Relaxed structures from a DFT study of an N vacancy near the interface of Si3N4 on GaN(1-100)

They can include metastable forms and reference structures, such as a clean host or a free molecule. Learned potentials proposed many of the starting structures, and made any amorphous part.

A periodic cell (Ga80H18N149Si50, charge +1), relaxed in r2SCAN:
297
Lattice="12.7344 0 0 0 10.3688 0 -0.7444 -0.0573 24.4299" pbc="T T T"
Ga 4.683 2.172 0.444
Ga 7.79 2.593 0.444
Ga 10.941 2.445 0.525
N 1.42 9.618 0.62
Ga 1.468 2.534 0.656
N 1.317 4.585 0.71
N 7.667 4.609 0.71
N 10.845 9.694 0.694
N 10.824 4.464 0.763
N 4.736 9.706 0.849
Ga 1.257 7.706 0.911
Ga 10.833 7.731 0.935
Ga 7.724 7.723 0.959
Ga 4.547 7.763 0.954
N 7.776 9.66 0.974
N 9.336 1.959 1.54
Ga 12.533 10.347 1.528
N 3.103 1.937 1.598
N 12.549 1.934 1.554
N 6.252 1.989 1.569
Ga 9.361 0.021 1.74
Ga 2.894 5.205 1.665
Ga 6.087 5.167 1.7
Ga 12.433 5.151 1.707
Ga 3.011 10.319 1.65
Ga 6.235 0.031 1.811
Ga 9.273 5.143 1.755
N 2.901 7.129 1.774
N 6.104 7.095 1.845
N 9.279 7.081 1.881
N 12.412 7.107 1.854
Ga 9.34 2.564 3.449
Ga 12.52 2.551 3.441
N 12.526 9.729 3.423
Ga 3.026 2.567 3.461
Ga 6.178 2.583 3.46
N 2.967 4.522 3.468
N 6.12 4.521 3.51
N 12.491 4.502 3.52
N 2.976 9.716 3.483
N 9.302 4.503 3.555
Ga 2.933 7.759 3.605
Ga 6.13 7.762 3.643
Ga 12.474 7.772 3.628
N 6.167 9.722 3.597
N 9.354 9.723 3.553
Ga 9.31 7.761 3.654
Ga 1.369 -0.008 4.393
N 1.402 1.944 4.365
N 4.594 1.943 4.411
N 7.756 1.943 4.404
N 10.936 1.934 4.39
Ga 1.352 5.154 4.435
Ga 10.961 10.355 4.431
Ga 4.554 -0.006 4.456
Ga 7.768 -0.004 4.482
Ga 4.539 5.168 4.454
Ga 7.72 5.164 4.474
Ga 10.906 5.152 4.473
N 1.347 7.109 4.49
N 4.522 7.118 4.503
N 7.712 7.112 4.533
N 10.9 7.106 4.535
Ga 1.386 2.566 6.244
N 1.375 9.71 6.23
Ga 4.574 2.579 6.274
Ga 7.749 2.574 6.274
Ga 10.934 2.561 6.264
N 1.379 4.518 6.265
N 4.552 4.529 6.28
N 7.72 4.52 6.293
N 10.911 4.51 6.299
Ga 1.359 7.752 6.319
Ga 4.541 7.763 6.335
N 4.544 9.717 6.273
N 7.753 9.711 6.287
N 10.952 9.704 6.264
Ga 10.905 7.747 6.352
Ga 7.722 7.757 6.353
Ga 2.949 -0.014 7.186
Ga 6.15 -0.007 7.173
N -0.197 1.924 7.185
N 2.974 1.941 7.184
N 6.158 1.947 7.209
N 9.345 1.928 7.191
Ga -0.219 5.142 7.208
Ga 9.312 5.147 7.233
Ga 2.964 5.163 7.217
Ga 6.139 5.168 7.234
N 2.948 7.115 7.226
N 6.127 7.12 7.248
N 9.306 7.099 7.248
N 12.507 7.096 7.223
Ga -0.196 10.339 7.196
Ga 9.355 10.344 7.18
Ga 2.983 2.588 9.039
N -0.21 4.489 9.035
N -0.181 9.685 9.025
N 2.96 9.716 9.011
N 6.152 9.729 8.978
N 9.345 9.684 8.985
Ga -0.191 2.539 9.053
Ga 6.165 2.597 9.073
Ga 9.346 2.556 9.054
N 2.984 4.536 9.055
N 6.146 4.539 9.064
N 9.293 4.503 9.065
Ga -0.244 7.73 9.051
Ga 9.286 7.73 9.084
Ga 2.952 7.761 9.054
Ga 6.133 7.775 9.083
Ga 4.567 0.037 9.874
Ga 7.757 -0.014 9.877
N 10.891 7.049 9.939
N 1.351 7.095 9.946
Ga 10.936 10.292 9.913
N 1.419 1.912 9.989
N 7.762 1.948 9.997
N 10.948 1.878 9.966
N 4.556 1.996 10.007
Ga 1.378 5.136 9.967
Ga 10.911 5.097 9.954
Ga 4.577 5.18 10.02
Ga 7.711 5.159 10.048
N 4.534 7.131 9.982
N 7.695 7.109 10.039
Ga 1.397 10.327 9.997
N 7.759 9.687 11.641
N 4.616 9.782 11.643
N 10.949 9.587 11.69
Ga 1.46 2.527 11.836
Ga 10.976 2.459 11.826
N 10.903 4.401 11.753
N 1.407 4.471 11.786
Ga 10.833 7.646 11.763
Ga 1.296 7.738 11.752
Ga 4.489 7.825 11.784
Ga 7.802 2.6 11.863
Ga 4.567 2.677 11.874
N 4.61 4.623 11.884
N 7.662 4.552 11.906
Ga 7.653 7.765 11.899
N 1.433 9.694 11.855
Ga 6.227 0.054 12.546
N 6.175 1.975 12.65
N -0.301 6.964 12.633
Ga 9.362 10.149 12.621
N -0.094 1.851 12.749
Ga -0.234 4.964 12.709
N 2.856 7.106 12.704
N 9.385 1.738 12.788
Ga 9.335 4.964 12.789
Ga 2.943 5.173 12.765
N 9.273 6.946 12.768
Ga -0.228 10.247 12.752
Ga 3.139 10.338 12.768
N 6.003 7.374 12.936
N 3.036 1.931 12.976
Ga 6.124 5.304 13.041
H 6.167 2.152 13.657
N 3.844 9.174 14.148
H 11.966 9.892 14.139
Si 2.673 7.989 14.228
N 8.969 9.207 14.21
N -0.309 4.043 14.349
Si -0.295 7.424 14.299
N 9.302 3.887 14.371
N 3.168 4.35 14.416
Si 9.284 7.551 14.444
Si 5.457 8.562 14.359
N 6.371 9.979 14.374
Si 9.584 2.196 14.508
Si -0.104 2.382 14.457
Si 2.915 2.664 14.644
N 1.06 8.455 14.615
N 6.026 5 14.99
N 10.886 7.519 14.967
N 11.169 1.78 15.128
Si 7.878 10.049 15.185
N 1.405 2.148 15.393
N 0.292 6.287 15.417
H 11.172 0.855 15.544
Si 4.481 4.424 15.518
N 8.432 6.33 15.495
N 8.581 1.238 15.627
N 2.881 7.148 15.687
N 4.28 2.652 15.8
Si -0.355 4.825 15.847
N 5.58 7.579 15.755
Si 9.185 4.689 15.854
Si 6.771 6.312 16.028
H 10.942 7.29 15.952
Si 1.278 7.443 16.091
H 7.333 3.52 16.44
N 10.783 4.851 16.516
N 7.692 9.05 16.547
Si 4.199 7.115 16.686
H 6.717 8.806 16.689
N 2.235 0.109 16.888
N 8.252 3.569 16.883
N 4.268 5.37 16.984
Si 1.622 1.756 17.131
H 1.593 4.871 17.11
N 0.651 4.511 17.234
Si 8.651 1.891 17.292
Si 4.432 2.235 17.461
N 0.801 8.02 17.569
H 9.915 9.769 17.571
Si 1.043 9.721 17.841
N 6.62 6.256 17.897
Si 8.542 9.467 17.943
N 12.05 9.951 17.938
N 4.792 0.593 18.024
N 2.857 2.516 18.136
Si 10.869 5.343 18.123
N 3.849 8.096 18.078
Si 3.435 9.84 18.091
N 5.626 3.285 18.238
Si 5.38 5.088 18.241
N 7.749 0.668 18.308
N 0.24 2.006 18.265
N 10.102 2.121 18.276
N 10.912 7.037 18.304
Si 12.087 8.215 18.463
Si 11.504 1.054 18.695
Si 0.374 3.706 18.719
H 2.323 6.199 18.864
Si 6.22 0.264 19.016
N 9.337 5.136 18.978
N 8.471 8.081 18.965
N 11.582 4.224 19.248
N 2.093 9.851 19.231
Si 6.871 7.502 19.267
Si 9.964 3.523 19.406
Si 9.546 6.843 19.387
Si 3.419 6.997 19.403
N 6.051 8.996 19.413
N 4.758 5.843 19.7
Si 5.797 2.764 19.901
Si 2.764 2.878 19.852
N 1.576 4.165 19.918
H 7.498 4.359 19.9
N -0.146 8.367 20.078
H 5.312 8.918 20.107
N 11.052 0.465 20.36
N 6.027 1.168 20.501
N 4.315 3.255 20.514
Si 1.484 8.931 20.506
N 6.947 3.849 20.597
N 2.826 7.836 20.81
N 9.451 2.834 20.933
H 12.081 3.341 20.948
N 2.104 1.807 20.989
N 9.984 6.883 21.011
N 6.893 7.197 20.998
Si 4.794 4.79 21.097
H 10.703 6.182 21.208
Si 11.876 9.512 21.162
H 2.728 1.086 21.322
H 7.134 6.255 21.273
Si 1.756 4.976 21.456
Si 10.622 1.711 21.555
N -0.634 2.542 21.574
N 0.701 9.786 21.803
Si 8.028 3.231 21.878
N 3.364 5.244 21.863
Si 0.966 2.318 22.151
Si 5.905 0.988 22.271
N 1.155 6.383 22.349
Si 9.797 7.827 22.387
Si 6.949 8.248 22.427
H 11.575 3.885 22.488
Si 2.601 7.443 22.489
N 10.988 9.063 22.536
N 8.518 9.025 22.641
N 1.242 3.915 22.672
N 5.583 4.828 22.698
N 5.744 9.562 22.651
N 7.112 2.095 22.903
N 8.447 4.596 22.873
N 11.463 4.83 22.889
N 2.677 9.158 23.115
N 10.138 1.324 23.196
N 4.423 1.21 23.256
Si 0.342 5.194 23.427
Si 4.092 5.328 23.407
Si 9.835 10.022 23.385
Si 1.21 10.076 23.381
Si 6.996 5.331 23.536
Si 4.188 9.875 23.504
N 1.042 1.388 23.567
Si 9.957 5.158 23.589
N 6.887 7.025 23.649
N 9.898 6.821 23.737
N 3.722 6.933 23.703
H 0.04 6.817 24.087
H 6.973 9.865 24.419

A periodic cell (Ga80H18N149Si50, charge +2, net moment 1 μB), relaxed in r2SCAN:
297
Lattice="12.7344 0 0 0 10.3688 0 -0.7444 -0.0573 24.4299" pbc="T T T"
H 7.801 9.89 0.021
Ga 4.728 2.42 0.307
Ga 11.003 2.421 0.546
Ga 7.837 2.543 0.474
Ga 4.742 7.598 0.598
N 1.459 9.589 0.587
Ga 1.533 2.502 0.69
N 1.436 4.544 0.697
N 10.906 9.665 0.699
N 10.918 4.433 0.771
N 7.715 4.545 0.75
N 4.816 9.587 0.788
Ga 1.355 7.663 0.852
Ga 10.924 7.699 0.947
Ga 7.822 7.675 1.022
N 7.843 9.618 1.002
N 9.398 1.921 1.549
N 6.27 1.954 1.528
N 3.072 7.067 1.55
Ga 12.598 10.314 1.532
N 3.182 1.893 1.557
N 12.606 1.898 1.564
Ga 3.088 5.114 1.623
Ga 3.126 10.28 1.585
Ga 6.099 5.088 1.714
Ga 12.546 5.11 1.698
Ga 6.255 0.008 1.759
Ga 9.348 5.09 1.764
N 6.158 7.02 1.762
N 12.525 7.07 1.826
Ga 9.423 10.355 1.758
N 9.385 7.029 1.899
Ga 3.086 2.518 3.42
Ga 6.221 2.529 3.426
Ga 12.576 2.511 3.444
N 3.034 9.661 3.42
N 12.578 9.687 3.415
Ga 9.389 2.521 3.456
N 3.021 4.477 3.462
N 6.181 4.466 3.532
N 12.554 4.462 3.512
Ga 3.038 7.703 3.455
N 9.363 4.458 3.563
Ga 6.159 7.72 3.564
Ga 12.553 7.73 3.603
N 6.209 9.678 3.555
N 9.411 9.679 3.562
Ga 9.378 7.72 3.662
N 1.463 1.895 4.352
N 4.64 1.893 4.396
N 7.799 1.894 4.393
N 10.989 1.894 4.393
Ga 1.424 5.114 4.407
Ga 4.589 5.114 4.44
N 1.453 7.073 4.414
N 4.573 7.068 4.448
Ga 1.438 10.311 4.355
Ga 4.598 10.313 4.418
Ga 11.018 10.315 4.427
Ga 7.768 5.122 4.461
Ga 10.97 5.11 4.461
N 7.747 7.074 4.489
N 10.978 7.064 4.522
Ga 7.802 10.316 4.455
Ga 1.43 2.527 6.221
Ga 4.61 2.535 6.249
N 1.417 9.669 6.204
N 4.579 9.674 6.246
Ga 7.781 2.532 6.254
Ga 10.974 2.522 6.257
N 1.418 4.481 6.25
N 4.587 4.486 6.274
N 7.758 4.479 6.287
N 10.952 4.471 6.294
Ga 1.422 7.711 6.256
Ga 4.575 7.719 6.281
Ga 7.75 7.716 6.312
Ga 10.955 7.708 6.331
N 7.784 9.669 6.27
N 10.992 9.665 6.261
Ga 6.18 10.321 7.149
N -0.155 1.887 7.18
N 3.012 1.902 7.178
N 6.191 1.905 7.202
N 9.377 1.889 7.184
Ga -0.176 5.106 7.188
Ga 3 5.123 7.198
Ga 6.172 5.125 7.213
Ga 9.347 5.108 7.212
N -0.169 7.062 7.191
N 2.991 7.076 7.198
N 6.157 7.08 7.218
N 9.341 7.062 7.217
Ga -0.151 10.302 7.173
Ga 2.987 10.317 7.158
Ga 9.386 10.305 7.156
Ga -0.166 2.509 9.038
Ga 9.365 2.52 9.037
Ga 3.006 2.556 9.022
N -0.191 4.46 9.028
N 3.002 4.504 9.048
Ga -0.214 7.699 9.014
Ga 2.973 7.728 9.017
Ga 6.148 7.736 9.044
Ga 9.305 7.695 9.043
N 9.366 9.648 8.973
N -0.158 9.655 9.017
N 2.981 9.684 8.997
N 6.171 9.692 8.967
Ga 6.183 2.559 9.055
N 6.162 4.501 9.055
N 9.31 4.467 9.056
Ga 4.584 0.005 9.856
Ga 10.925 5.067 9.931
N 10.909 7.022 9.912
N 1.372 7.069 9.928
Ga 7.778 10.317 9.852
Ga 10.956 10.263 9.892
N 10.968 1.848 9.964
N 1.442 1.889 9.992
N 7.781 1.909 9.996
N 4.575 1.962 10.008
Ga 1.396 5.109 9.95
Ga 4.593 5.144 10.003
Ga 7.725 5.117 10.026
N 4.552 7.097 9.962
N 7.712 7.069 10.014
Ga 1.42 10.305 9.976
N 7.77 9.643 11.633
N 4.623 9.754 11.639
N 10.897 4.382 11.745
Ga 10.826 7.627 11.722
Ga 1.297 7.728 11.718
Ga 4.483 7.794 11.748
N 10.95 9.567 11.69
Ga 10.983 2.441 11.812
Ga 1.468 2.518 11.829
Ga 7.799 2.566 11.849
N 1.407 4.463 11.784
Ga 7.64 7.712 11.85
N 1.44 9.685 11.848
Ga 4.569 2.648 11.867
N 7.652 4.516 11.903
N 4.606 4.594 11.881
Ga 6.236 0.024 12.511
N -0.322 6.962 12.612
Ga 9.363 10.138 12.588
N 6.178 1.935 12.656
Ga -0.239 4.961 12.692
N 2.85 7.101 12.688
Ga -0.214 10.261 12.737
N 9.386 1.706 12.806
N -0.092 1.865 12.753
Ga 9.326 4.907 12.776
Ga 2.943 5.16 12.757
N 9.267 6.902 12.761
Ga 3.146 10.326 12.76
N 5.997 7.334 12.918
N 3.042 1.917 12.997
Ga 6.105 5.255 13.043
H 6.176 2.127 13.659
H 11.97 9.954 14.13
Si -0.333 7.496 14.244
Si 2.654 7.985 14.205
N 3.86 9.152 14.153
N 8.881 9.156 14.205
N -0.358 4.073 14.345
Si 5.457 8.482 14.316
N 6.447 9.875 14.335
N 9.256 3.849 14.383
N 3.151 4.356 14.421
Si 9.221 7.455 14.423
Si 9.581 2.168 14.526
Si -0.119 2.413 14.454
N 1.041 8.474 14.586
Si 2.903 2.672 14.659
N 10.827 7.767 14.904
N 5.979 4.973 15.007
N 11.168 1.793 15.143
Si 7.868 10.039 15.282
N 1.376 2.206 15.395
N 0.13 6.36 15.406
N 8.383 6.296 15.482
H 11.199 0.896 15.616
Si 4.428 4.442 15.56
N 2.803 7.101 15.647
N 8.601 1.19 15.679
N 5.552 7.549 15.738
Si -0.436 4.86 15.838
N 4.243 2.688 15.868
Si 9.124 4.647 15.867
H 10.89 7.893 15.912
Si 6.716 6.256 16.042
Si 1.208 7.452 16.062
H 7.268 3.463 16.383
N 10.71 4.873 16.52
Si 4.133 7.138 16.64
N 7.69 9.031 16.62
H 6.746 8.649 16.663
N 2.154 0.161 16.826
N 8.158 3.53 16.881
H 1.562 4.883 17.048
N 4.187 5.409 17.03
Si 1.556 1.804 17.13
N 0.608 4.566 17.202
Si 8.59 1.873 17.356
Si 4.359 2.3 17.54
N 0.7 8.046 17.528
Si 0.956 9.753 17.77
N 6.568 6.226 17.855
H 9.803 9.668 17.916
N 11.962 9.992 17.889
N 4.72 0.654 18.044
N 3.752 8.204 17.957
Si 3.349 9.929 18.03
Si 10.776 5.403 18.121
Si 8.387 9.416 18.117
N 0.17 2.059 18.245
N 2.781 2.537 18.176
N 10.044 2.139 18.299
Si 5.293 5.17 18.318
N 10.75 7.111 18.308
N 7.649 0.664 18.367
N 5.418 3.397 18.442
Si 11.978 8.257 18.44
Si 11.455 1.088 18.696
Si 0.328 3.764 18.691
H 2.427 6.164 18.848
N 9.264 5.131 18.97
Si 6.103 0.315 19.09
N 8.187 8.014 19.121
N 11.542 4.292 19.222
N 1.991 9.922 19.156
Si 3.38 7.167 19.31
Si 6.513 7.432 19.35
Si 9.948 3.548 19.429
Si 9.377 6.841 19.401
N 5.877 9.042 19.517
N 4.907 6.323 19.724
H 7.576 4.263 19.818
Si 2.692 2.875 19.891
N 1.548 4.2 19.89
N -0.217 8.402 20.041
Si 5.724 2.911 20.09
H 5.096 9.05 20.172
N 11.054 0.509 20.367
Si 1.399 9.006 20.435
N 5.91 1.242 20.546
N 7.08 3.786 20.569
N 2.741 7.947 20.692
N 4.194 3.226 20.824
H -0.634 3.374 20.944
N 2.03 1.754 20.96
N 9.525 2.872 20.971
N 9.828 6.841 21.031
H 10.506 6.092 21.198
N 6.655 7.131 21.219
Si 11.847 9.538 21.153
H 2.687 1.061 21.292
Si 1.842 5.043 21.391
H 7.377 6.414 21.36
Si 10.663 1.742 21.583
N -0.604 2.589 21.587
N 3.525 5.237 21.637
Si 5.032 6.201 21.753
N 0.677 9.793 21.788
Si 8.081 3.248 21.887
Si 0.978 2.343 22.158
Si 5.94 0.979 22.3
N 1.36 6.406 22.384
Si 2.671 7.608 22.384
Si 9.815 7.802 22.415
Si 4.256 3.895 22.509
H 11.681 3.917 22.496
N 10.995 9.042 22.515
N 1.388 3.945 22.604
N 5.707 4.843 22.644
Si 6.992 8.289 22.593
N 8.554 9.014 22.686
N 5.82 9.581 22.693
N 7.138 2.111 22.907
N 8.528 4.577 22.922
N 11.583 4.862 22.898
N 4.202 7.177 23.021
N 2.67 9.204 23.109
N 4.449 1.176 23.229
N 10.191 1.309 23.209
Si 0.475 5.201 23.447
Si 9.885 10.011 23.407
Si 1.194 10.099 23.369
Si 4.233 9.858 23.495
N 1.03 1.406 23.557
Si 10.056 5.138 23.607
Si 7.058 5.274 23.605
N 9.979 6.802 23.748
N 7.006 6.983 23.714
H 0.05 6.745 24.056

A periodic cell (Ga80H18N149Si50, charge +3), relaxed in r2SCAN:
297
Lattice="12.7344 0 0 0 10.3688 0 -0.7444 -0.0573 24.4299" pbc="T T T"
H 7.823 9.91 0.005
Ga 4.727 2.294 0.337
Ga 11.014 2.404 0.527
Ga 7.863 2.517 0.469
Ga 4.759 7.548 0.526
N 1.468 9.573 0.59
Ga 1.53 2.455 0.681
N 10.941 4.423 0.744
N 1.394 4.514 0.676
N 7.802 4.54 0.748
N 10.913 9.665 0.691
Ga 1.347 7.668 0.816
N 4.833 9.546 0.773
Ga 10.94 7.706 0.929
Ga 7.869 7.719 1.002
N 7.86 9.643 0.987
N 9.413 1.925 1.547
N 6.28 1.953 1.526
N 3.085 7.051 1.532
Ga 12.6 10.305 1.537
N 3.191 1.882 1.555
N 12.611 1.889 1.56
Ga 3.132 10.247 1.582
Ga 12.507 5.104 1.698
N 6.177 7.039 1.749
Ga 9.435 5.097 1.772
Ga 2.753 5.213 1.775
N 12.541 7.061 1.809
Ga 6.266 10.36 1.756
Ga 9.444 10.363 1.764
Ga 6.474 5.204 1.885
N 9.404 7.035 1.894
Ga 3.089 2.495 3.431
Ga 6.234 2.51 3.439
Ga 12.581 2.506 3.449
N 3.043 9.668 3.417
N 12.585 9.683 3.409
Ga 9.403 2.522 3.466
N 3.037 4.468 3.462
N 6.193 4.459 3.549
N 12.565 4.463 3.506
Ga 3.051 7.726 3.482
N 9.379 4.464 3.563
Ga 12.562 7.73 3.598
Ga 6.17 7.75 3.586
N 6.218 9.692 3.55
N 9.419 9.682 3.557
Ga 9.395 7.727 3.668
N 1.469 1.898 4.347
N 4.649 1.903 4.393
N 7.81 1.902 4.392
N 10.999 1.895 4.391
N 1.465 7.071 4.405
N 4.587 7.079 4.442
Ga 1.437 10.312 4.367
Ga 4.608 10.322 4.432
Ga 11.025 10.316 4.439
Ga 1.405 5.117 4.457
Ga 4.599 5.136 4.461
Ga 7.814 5.13 4.52
Ga 10.984 5.114 4.486
N 7.757 7.078 4.481
N 10.992 7.067 4.517
Ga 7.818 10.324 4.466
Ga 1.434 2.523 6.241
N 1.421 9.674 6.2
N 4.584 9.682 6.242
Ga 4.616 2.542 6.267
Ga 7.789 2.532 6.276
Ga 10.98 2.524 6.273
N 1.424 4.479 6.261
N 4.593 4.495 6.268
N 7.766 4.481 6.306
N 10.959 4.474 6.299
Ga 1.425 7.719 6.273
Ga 4.583 7.731 6.302
Ga 7.758 7.727 6.328
Ga 10.962 7.714 6.342
N 7.788 9.677 6.266
N 10.996 9.669 6.259
N -0.15 1.89 7.18
N 3.018 1.908 7.175
N 6.195 1.915 7.2
N 9.384 1.894 7.184
Ga -0.175 5.111 7.213
Ga 3.008 5.132 7.218
Ga 6.176 5.137 7.237
Ga 9.359 5.117 7.241
N -0.163 7.065 7.187
N 2.998 7.083 7.193
N 6.164 7.089 7.216
N 9.348 7.07 7.214
Ga -0.15 10.305 7.188
Ga 2.99 10.322 7.172
Ga 6.186 10.33 7.163
Ga 9.391 10.31 7.173
Ga 3.007 2.562 9.038
N -0.19 4.463 9.033
N 3.005 4.511 9.049
Ga -0.215 7.705 9.027
Ga 2.976 7.737 9.032
N -0.16 9.659 9.015
N 2.982 9.692 8.996
N 6.171 9.704 8.965
N 9.362 9.657 8.974
Ga -0.168 2.511 9.056
Ga 9.367 2.528 9.053
Ga 6.187 2.571 9.073
N 6.163 4.514 9.06
N 9.311 4.476 9.062
Ga 9.304 7.706 9.062
Ga 6.154 7.751 9.064
Ga 4.587 0.016 9.868
Ga 10.925 5.075 9.949
N 10.911 7.028 9.91
N 1.375 7.073 9.921
Ga 7.776 10.331 9.874
Ga 10.952 10.267 9.909
N 1.443 1.891 9.99
N 7.782 1.925 9.995
N 10.967 1.853 9.964
N 4.576 1.975 10.006
Ga 1.397 5.114 9.963
Ga 7.726 5.138 10.048
Ga 4.595 5.159 10.018
N 4.555 7.11 9.963
N 7.712 7.088 10.018
Ga 1.417 10.307 9.988
N 7.762 9.669 11.639
N 4.62 9.772 11.641
N 10.887 4.383 11.747
Ga 10.822 7.632 11.737
Ga 1.291 7.729 11.722
N 10.943 9.571 11.69
Ga 10.967 2.44 11.825
Ga 1.461 2.514 11.837
N 1.404 4.457 11.784
Ga 4.488 7.815 11.764
N 1.432 9.687 11.847
Ga 7.804 2.585 11.864
Ga 4.572 2.664 11.875
N 7.652 4.538 11.909
N 4.605 4.611 11.885
Ga 7.646 7.747 11.881
Ga 6.236 0.043 12.546
N 6.177 1.962 12.649
N -0.31 6.948 12.594
Ga 9.357 10.131 12.636
N -0.101 1.847 12.746
Ga -0.246 4.953 12.689
N 2.849 7.104 12.679
Ga 3.14 -0.029 12.759
N 9.378 1.722 12.806
Ga 9.325 4.949 12.791
Ga 2.937 5.172 12.754
N 9.258 6.936 12.754
Ga -0.231 10.238 12.752
N 5.993 7.366 12.928
N 3.039 1.934 12.996
Ga 6.107 5.298 13.045
H 6.175 2.139 13.656
N 3.822 9.174 14.144
H 11.937 9.918 14.139
Si 2.641 7.994 14.191
N 8.941 9.201 14.234
N -0.395 4.049 14.334
Si -0.325 7.411 14.254
Si 5.441 8.569 14.337
Si -0.146 2.396 14.441
N 9.248 3.873 14.386
N 3.144 4.373 14.422
Si 9.254 7.542 14.429
N 6.36 9.979 14.384
Si 9.558 2.186 14.529
N 1.022 8.453 14.577
Si 2.898 2.69 14.652
N 10.861 7.501 14.929
N 5.972 5.015 15.015
N 11.148 1.781 15.145
Si 7.857 10.038 15.223
N 1.367 2.209 15.381
N 0.257 6.279 15.38
H 11.157 0.847 15.542
N 8.387 6.334 15.491
Si 4.424 4.475 15.553
N 2.829 7.141 15.646
N 8.553 1.229 15.67
N 5.557 7.594 15.739
Si -0.427 4.839 15.825
N 4.237 2.72 15.876
Si 9.116 4.691 15.856
H 10.923 7.306 15.92
Si 6.729 6.313 16.025
Si 1.226 7.444 16.049
H 7.272 3.497 16.343
N 10.718 4.878 16.523
Si 4.151 7.172 16.626
N 7.659 9.074 16.613
H 6.699 8.744 16.674
N 2.136 0.157 16.813
N 8.138 3.576 16.883
N 4.183 5.442 17.031
Si 1.526 1.796 17.094
H 1.549 4.875 17.06
N 0.604 4.536 17.207
Si 8.556 1.904 17.319
Si 4.345 2.316 17.531
N 0.69 8.036 17.517
Si 0.936 9.744 17.745
N 6.552 6.281 17.876
H 9.779 9.728 17.903
N 11.946 9.985 17.877
N 4.694 0.67 18.041
N 3.765 8.219 17.965
Si 3.33 9.937 18.015
Si 10.768 5.396 18.122
Si 8.364 9.464 18.092
N 0.151 2.043 18.24
N 2.757 2.524 18.157
N 10.017 2.143 18.29
Si 5.285 5.212 18.304
N 10.738 7.103 18.304
N 7.615 0.708 18.401
Si 11.958 8.256 18.407
N 5.353 3.441 18.489
Si 11.422 1.081 18.664
Si 0.289 3.742 18.672
H 2.413 6.154 18.829
N 9.251 5.135 18.975
Si 6.066 0.364 19.095
N 8.191 8.061 19.121
N 1.969 9.919 19.142
N 11.524 4.28 19.237
Si 3.36 7.168 19.28
Si 6.529 7.479 19.334
Si 9.925 3.542 19.41
Si 9.361 6.858 19.376
N 5.879 9.087 19.57
Si 2.612 2.829 19.839
H 7.567 4.282 19.828
N 4.879 6.33 19.751
N 1.518 4.159 19.894
N -0.244 8.396 20.023
Si 5.673 3.017 20.127
H 5.042 9.063 20.15
N 11.044 0.509 20.358
Si 1.371 8.982 20.398
N 5.736 1.34 20.553
N 7.059 3.841 20.597
N 2.715 7.934 20.661
H -0.608 3.307 20.911
N 4.105 3.469 20.934
N 2.048 1.72 20.953
N 9.504 2.862 20.964
N 9.808 6.843 21.017
Si 11.838 9.539 21.134
H 2.623 0.926 21.177
H 10.488 6.092 21.163
N 6.683 7.096 21.2
H 7.457 6.431 21.321
Si 1.889 4.929 21.391
N 3.661 4.845 21.473
Si 10.649 1.733 21.569
N -0.604 2.565 21.607
Si 5.083 6.12 21.665
N 0.682 9.764 21.778
Si 8.077 3.25 21.883
Si 0.981 2.283 22.158
Si 5.895 0.994 22.289
Si 2.689 7.572 22.328
H 11.695 3.911 22.448
N 1.47 6.302 22.359
Si 9.818 7.803 22.396
N 10.997 9.044 22.509
N 1.417 3.873 22.631
Si 6.988 8.286 22.56
N 5.734 4.835 22.712
N 8.55 9.012 22.676
N 5.807 9.576 22.668
Si 4.303 3.897 22.85
N 7.112 2.11 22.903
N 8.55 4.575 22.916
N 11.607 4.857 22.866
N 4.191 7.043 22.911
N 2.677 9.128 23.12
N 4.406 1.151 23.225
N 10.176 1.309 23.203
Si 0.497 5.163 23.409
Si 1.198 10.048 23.358
Si 9.882 10.008 23.396
Si 4.23 9.832 23.479
N 1.044 1.353 23.558
Si 10.084 5.139 23.579
Si 7.112 5.3 23.608
N 9.991 6.8 23.735
N 7.012 7 23.712
H 0.111 6.743 23.996
